Simulation summary

## Mn₂Pd₃Ni₃ [#47]
vdW-DF-cx results
net magnetic moment μ: 1.20 μ_B/atom

## VSiC₂ [#156], +1% [112̄0] uniaxial strain, lateral dimensions fixed
r²SCAN results
D(E) averaged from about 0.4 eV below to about 0.4 eV above E_F: 0.362 states/eV per atom
E(ε) − E(0): 1.378 meV per atom
σ (uniaxial, tension positive): 3.928 GPa

## MnPd₄Ag [#2]
r²SCAN results
D(E) averaged from about 0.4 eV below to about 0.4 eV above E_F: 0.665 states/eV per atom
maximum atom-resolved spin moment: 4.319 μ_B

## SnReS₄ [#12], 2 GPa
LDA results
calculated bandgap energy: 0.00 eV